{"compound": "gas-phase dissociative ionization e⁻ + MnCp(OH) → MnCp + OH⁺ + 2 e⁻", "method": "r²SCAN-D4//ωB97X-D3(BJ)", "remark": "not checked against measurements", "reaction threshold energy from thermochemistry at 0 K [eV]": 17.02}
{"compound": "gas-phase dissociative ionization e⁻ + MoMeF5 → MoF5 + CH3⁺ + 2 e⁻", "method": "ωB97M-V//ωB97X-D3(BJ)", "remark": "not checked against measurements", "reaction threshold energy from thermochemistry at 0 K [eV]": 10.71}
{"compound": "gas-phase ion-pair formation e⁻ + TiCl3(NEt2) → TiCl3⁻ + NEt2⁺ (rearranged) + e⁻", "method": "B2GP-PLYP-D3(BJ)//ωB97X-D3(BJ)", "remark": "not checked against measurements", "reaction threshold energy from thermochemistry at 0 K [eV]": 6.50}
{"compound": "electron-impact fragmentation of SeHI gas into the cation SeH⁺ and the atomic anion I⁻", "method": "ωB97M-V//ωB97X-D3(BJ)", "remark": "not checked against measurements", "reaction threshold energy from thermochemistry at 0 K [eV]": 8.45}
{"compound": "the gas-phase dissociative electron attachment e⁻ + SiHCl3 → SiCl3⁻ + H", "method": "PBE0-D3(BJ)//ωB97X-D3(BJ)", "remark": "not checked against measurements", "reaction threshold energy from thermochemistry at 0 K [eV]": 0.89}
{"compound": "the gas-phase ion-pair formation e⁻ + YCl3(NHMe2) → YCl3⁻ + HNMe2⁺ + e⁻", "method": "ωB97M-V//ωB97X-D3(BJ)", "remark": "not checked against measurements", "reaction threshold energy from thermochemistry at 0 K [eV]": 8.43}
{"compound": "electron-attachment-induced cleavage of vapor-phase NFBr into neutral NF and the atomic bromine anion", "method": "B2GP-PLYP-D3(BJ)//ωB97X-D3(BJ)", "remark": "not checked against measurements", "reaction threshold energy from thermochemistry at 0 K [eV]": -1.90}
{"compound": "electron ionization of gaseous Si(SiH₃)F₂ with neutral loss of SiF₂ to leave SiH₃⁺ and 2 free electrons", "method": "ωB97M-V//ωB97X-D3(BJ)", "remark": "not checked against measurements", "reaction threshold energy from thermochemistry at 0 K [eV]": 9.02}
{"compound": "the gas-phase dissociative electron attachment e⁻ + BCl(NMe2)2 → B(NMe2)2 + Cl⁻", "method": "PBE0-D3(BJ)//ωB97X-D3(BJ)", "remark": "not checked against measurements", "reaction threshold energy from thermochemistry at 0 K [eV]": 1.61}
{"compound": "gas-phase reaction e + PtBr₂ → PtBr + Br⁺ + 2e", "method": "PBE0-D3(BJ)//ωB97X-D3(BJ)", "remark": "not checked against measurements", "reaction threshold energy from thermochemistry at 0 K [eV]": 14.94}
{"compound": "the gas-phase ion-pair formation e⁻ + SiF(OSiH3) → SiF⁺ + SiH3O⁻ + e⁻", "method": "PBE0-D3(BJ)//ωB97X-D3(BJ)", "remark": "not checked against measurements", "reaction threshold energy from thermochemistry at 0 K [eV]": 9.92}
{"compound": "gas-phase dissociative electron attachment e⁻ + Rh(MeCp)(C2H4)2 → Rh(C2H4)2⁻ + MeCp", "method": "PBE0-D3(BJ)//ωB97X-D3(BJ)", "remark": "not checked against measurements", "reaction threshold energy from thermochemistry at 0 K [eV]": 2.33}
{"compound": "the gas-phase dissociative electron attachment e⁻ + RhH(CO)3 → RhH(CO)2⁻ + CO", "method": "PBE0-D3(BJ)//ωB97X-D3(BJ)", "remark": "not checked against measurements", "reaction threshold energy from thermochemistry at 0 K [eV]": 0.33}
{"compound": "dissociative electron attachment to gas-phase TiOF yielding TiF⁻ + O", "method": "B2GP-PLYP-D3(BJ)//ωB97X-D3(BJ)", "remark": "not checked against measurements", "reaction threshold energy from thermochemistry at 0 K [eV]": 6.03}
{"compound": "the gas-phase dissociative ionization e⁻ + iPrNH2 → (CH3)2CNH2 + H⁺ + 2 e⁻", "system": "parent molecule: isopropylamine", "method": "ωB97M-V//ωB97X-D3(BJ)", "reaction threshold energy from thermochemistry at 0 K [eV]": 17.25}
{"compound": "gas-phase reaction e + CF₂ClBr → CF₂Br + Cl⁺ + 2e", "method": "CCSD(T)//ωB97X-D3(BJ)", "reaction threshold energy from thermochemistry at 0 K [eV]": 16.31}
{"compound": "the gas-phase dissociative electron attachment e⁻ + GaMe2(vinyl) → GaMe2 + C2H3⁻", "method": "ωB97M-V//ωB97X-D3(BJ)", "remark": "not checked against measurements", "reaction threshold energy from thermochemistry at 0 K [eV]": 2.91}
{"compound": "the gas-phase dissociative electron attachment e⁻ + Hf(OMe)4(CO) → Hf(OMe)3(CO) + OCH3⁻", "method": "ωB97M-V//ωB97X-D3(BJ)", "remark": "not checked against measurements", "reaction threshold energy from thermochemistry at 0 K [eV]": 3.05}
{"compound": "the gas-phase ion-pair formation e⁻ + SiCpH2 → SiCpH⁺ + H⁻ + e⁻", "method": "CCSD(T)//ωB97X-D3(BJ)", "remark": "not checked against measurements", "reaction threshold energy from thermochemistry at 0 K [eV]": 9.00}
{"compound": "gas-phase dissociative ionization e⁻ + GeCl3(OiPr) → GeCl3⁺ + OiPr + 2 e⁻", "method": "ωB97M-V//ωB97X-D3(BJ)", "remark": "not checked against measurements", "reaction threshold energy from thermochemistry at 0 K [eV]": 12.17}
{"compound": "electron-attachment-induced cleavage of vapor-phase FeOF₂ into neutral FeOF and the atomic fluorine anion", "method": "PBE0-D3(BJ)//ωB97X-D3(BJ)", "remark": "not checked against measurements; the double hybrid and the other functionals disagree; a ground state's spin is unsure", "reaction threshold energy from thermochemistry at 0 K [eV]": 0.19}
{"compound": "the gas-phase dissociative electron attachment e⁻ + SnMeI → SnI⁻ + CH3", "method": "CCSD(T)//ωB97X-D3(BJ)", "remark": "not checked against measurements", "reaction threshold energy from thermochemistry at 0 K [eV]": 0.77}
{"compound": "electron-attachment-induced cleavage of vapor-phase InHFCl into neutral InHF and the atomic chlorine anion", "method": "B2GP-PLYP-D3(BJ)//ωB97X-D3(BJ)", "remark": "not checked against measurements", "reaction threshold energy from thermochemistry at 0 K [eV]": 0.34}
{"compound": "dissociative electron attachment to gas-phase SiBr₂I₂ yielding SiBrI₂⁻ + Br", "method": "PBE0-D3(BJ)//ωB97X-D3(BJ)", "remark": "not checked against measurements", "reaction threshold energy from thermochemistry at 0 K [eV]": 0.48}
{"compound": "dissociative electron attachment to gas-phase PFCl yielding PCl⁻ + F", "method": "r²SCAN-D4//ωB97X-D3(BJ)", "remark": "not checked against measurements", "reaction threshold energy from thermochemistry at 0 K [eV]": 3.78}
{"compound": "the gas-phase dissociative electron attachment e⁻ + TeH → Te + H⁻", "method": "B2GP-PLYP-D3(BJ)//ωB97X-D3(BJ)", "remark": "not checked against measurements", "reaction threshold energy from thermochemistry at 0 K [eV]": 2.13}
{"compound": "gas-phase dissociative ionization e⁻ + Ta(SiMe3)Cl4 → Ta(SiMe3)Cl3 + Cl⁺ + 2 e⁻", "method": "PBE0-D3(BJ)//ωB97X-D3(BJ)", "remark": "not checked against measurements", "reaction threshold energy from thermochemistry at 0 K [eV]": 16.89}
{"compound": "electron-attachment-induced cleavage of vapor-phase LaCl₂(SH) into neutral LaCl(SH) and the atomic chlorine anion", "method": "PBE0-D3(BJ)//ωB97X-D3(BJ)", "remark": "not checked against measurements", "reaction threshold energy from thermochemistry at 0 K [eV]": 1.74}
{"compound": "gas-phase dissociative electron attachment e⁻ + HfCpMe → HfCp⁻ + CH3", "method": "PBE0-D3(BJ)//ωB97X-D3(BJ)", "remark": "not checked against measurements", "reaction threshold energy from thermochemistry at 0 K [eV]": 2.58}
{"compound": "gas-phase DEA pathway of ScCl₃(AsH₃) with ScCl₃⁻ as the ionic fragment and AsH₃ as the neutral fragment", "method": "CCSD(T)//ωB97X-D3(BJ)", "remark": "not checked against measurements", "reaction threshold energy from thermochemistry at 0 K [eV]": -0.92}
{"compound": "gas-phase dissociative electron attachment e⁻ + Hf(NHMe)4 → Hf(NHMe)3 + NHMe⁻", "method": "PBE0-D3(BJ)//ωB97X-D3(BJ)", "remark": "not checked against measurements", "reaction threshold energy from thermochemistry at 0 K [eV]": 3.82}
{"compound": "gas-phase dissociative ionization e⁻ + AsH(iPr) → As(iPr)⁺ + H + 2 e⁻", "method": "ωB97M-V//ωB97X-D3(BJ)", "remark": "not checked against measurements", "reaction threshold energy from thermochemistry at 0 K [eV]": 10.75}